Task: estimate the PBEsol result for trigonal AlIn$_{5}$N$_{3}$P$_{3}$ (No. 156) (+1.8% shear strain between [0001] and [1-100]).
Answer: minimum optical phonon frequency ω$_{min}$ at the Γ point (imaginary modes negative) 32.88 cm^-1

Task: estimate the r²SCAN result for IrGa (P63/mmc).
Answer: minimum optical phonon frequency ω$_{min}$ at the Γ point (imaginary modes negative) 110.5 cm^-1

Q: What does PET-OMat-S+D3(BJ) (machine-learned potential) give for monoclinic ZrTeS$_{4}$ (No. 10) (+5.4% shear strain between [100] and [010])?
A: The minimum optical phonon frequency ω$_{min}$ at the Γ point (imaginary modes negative) is 49.70 cm^-1.

Q: What does r²SCAN give for tetragonal GaAl$_{2}$P$_{3}$ (gallium aluminum phosphide) (No. 119)?
A: The minimum optical phonon frequency ω$_{min}$ at the Γ point (imaginary modes negative) is 104.3 cm^-1, the average lattice thermal conductivity at 300 K is 47.15 W m-1 K-1, the lattice thermal conductivity perpendicular to the c axis at 300 K is 53.08 W m-1 K-1 and the mean κ$_{lat}$ of the monoisotopic crystal at T = 300 K is 48.29 W m-1 K-1.

Task: estimate the MACE-MPA-0 (machine-learned potential) result for As2O2Te (I4/mmm).
Answer: minimum optical phonon frequency ω$_{min}$ at the Γ point (imaginary modes negative) -176.7 cm^-1

Task: estimate the r²SCAN result for tetragonal copper zinc silicon selenide (No. 121).
Answer: minimum optical phonon frequency ω$_{min}$ at the Γ point (imaginary modes negative) 64.47 cm^-1

Q: What does r²SCAN give for tetragonal BeZn$_{3}$Te$_{4}$ (beryllium zinc telluride) (No. 121) (+2% biaxial strain in the (001) plane, other dimensions held)?
A: The minimum optical phonon frequency ω$_{min}$ at the Γ point (imaginary modes negative) is 65.90 cm^-1, the ⟨ε$_{∞}$⟩ is 7.627, the mean long-wavelength refractive index is 2.762 and the birefringence (n$_{e}$ − n$_{o}$) is -0.031.

Q: What does MACE-MPA-0 (machine-learned potential) give for Y2ZnGa (P4/mmm)?
A: The minimum optical phonon frequency ω$_{min}$ at the Γ point (imaginary modes negative) is 96.02 cm^-1.

Task: estimate the SevenNet-l3i5 (machine-learned potential) result for orthorhombic Zn$_{3}$HgSeTe$_{3}$ (No. 25) (+1.12% shear strain between [100] and [010]).
Answer: minimum optical phonon frequency ω$_{min}$ at the Γ point (imaginary modes negative) 26.62 cm^-1

Q: What does rev-vdW-DF2 give for WPt2 (I4/mmm)?
A: The minimum optical phonon frequency ω$_{min}$ at the Γ point (imaginary modes negative) is 73.19 cm^-1.

Task: estimate the r2SCAN+rVV10 result for monoclinic GeClBr (No. 12).
Answer: minimum optical phonon frequency ω$_{min}$ at the Γ point (imaginary modes negative) 46.41 cm^-1

Q: What does BLYP give for BaZn2MgSi2O8 (P-3)?
A: The minimum optical phonon frequency ω$_{min}$ at the Γ point (imaginary modes negative) is 97.12 cm^-1.